Computed values

| compound | space group | theory | enthalpy of mixing ΔH_mix from the P4/mmm end members Ba₂SrNBi and Ba₂CaNBi [meV atom⁻¹] |
|---|---|---|---|
| Ba4SrCaN2Bi2 | Cmmm | r2SCAN meta-GGA | -2.922 |
| Ba₈SrCa₃N₄Bi₄ | I4/mmm, No. 139 | GAM | 0.880 |